Computed values

DFT-r2SCAN run on (110) TaRhAl2 surface in P4/mmm, thickness t = 8.3 Å finished: DOS near E_F (about ±0.2 eV) = 0.518 states/eV per atom
DFT-r2SCAN run on Y3Zn9Al2 in C2/m finished: a-axis lattice constant = 13.30 Å, lattice parameter b = 9.308 Å, cell parameter along the c axis = 4.226 Å